First-principles data

At the HSE12 level, triclinic Ba₃CoC₄ (barium cobalt carbide) (P-1, #2) shows a computed band gap of 0.0 eV. At the DFT-HSE06 level, the (110) surface of NiZnAl4 (I41/amd) (10.2 Å film) shows a computed band gap of 0.0 eV.